Simulation summary

WMoSi6C8 (space group Amm2) was studied in PBEsol+DMFT, where its largest lasting moment of a d shell in the paramagnet equals 1.125 μB and its largest instantaneous moment of a d shell equals 2.010 μB.
BiTiHf (space group Pnma) was studied in mTASK, where its density of states within about 0.4 eV of the Fermi level equals 0.590 states/eV per atom.
Within HSE12s, the (110) surface of HfZrO4 (space group I41/amd) (7.1 Å film) is found to have a computed band gap of 4.98 eV.
Within hybrid DFT (HSE06), LaCuIn3 (space group Fmm2) is found to have a computed band gap of 0.00 eV.